First-principles data

Within r2SCAN, monoclinic La₂MgZrO₆ in P2₁/c is found to have a bulk-to-shear modulus ratio of 1.92, a longitudinal wave speed cL of 6.41 km s⁻¹, a transverse speed of sound of 3.55 km s⁻¹, a mean sound velocity vm of 3.95 km s⁻¹, a Debye temperature of 497 K and a minimum lattice contribution to the thermal conductivity of 1.3 W/m·K.

Within r2SCAN, tetragonal Mg₈Sb in I4/mmm (remark: metallic, and in good metals electrons carry most of the heat) is found to have a bulk-to-shear modulus ratio of 2.68, a longitudinal wave speed cL of 4.94 km s⁻¹, a transverse speed of sound of 2.47 km s⁻¹, a mean sound velocity vm of 2.77 km s⁻¹, a Debye temperature of 291 K and a minimum lattice contribution to the thermal conductivity of 0.68 W/m·K.

Within r2SCAN, Mn4GaAl3 in Pmmm (remark: metallic, and in good metals electrons carry most of the heat) is found to have a bulk-to-shear modulus ratio of 1.27, a longitudinal wave speed cL of 6.04 km s⁻¹, a transverse speed of sound of 3.74 km s⁻¹, a mean sound velocity vm of 4.13 km s⁻¹, a Debye temperature of 510 K and a minimum lattice contribution to the thermal conductivity of 1.3 W/m·K.

Within r2SCAN, Mg2ZrCo in P4mm (remark: metallic, and in good metals electrons carry most of the heat) is found to have a bulk-to-shear modulus ratio of 1.36, a longitudinal wave speed cL of 5.38 km s⁻¹, a transverse speed of sound of 3.28 km s⁻¹, a mean sound velocity vm of 3.62 km s⁻¹, a Debye temperature of 402 K and a minimum lattice contribution to the thermal conductivity of 0.93 W/m·K.